ordered Ba0.5Ca1.5SnBi [Fmmm] by DFT-r2SCAN -> mean distance from Ba to its 12 nearest neighbours 3.568 Å